First-principles data

tin on the Ru sublattice at the Σ3 (111)[1-10] symmetric tilt grain boundary in RuAl with the CsCl structure, GB solute coverage = 1.62 atoms nm⁻² | GGA-PBEsol (remark: not checked against measurements; the solute's site lies off the boundary plane) | segregation energy relative to the equivalent site in bulk RuAl (negative if bound), most stable site: -0.16 eV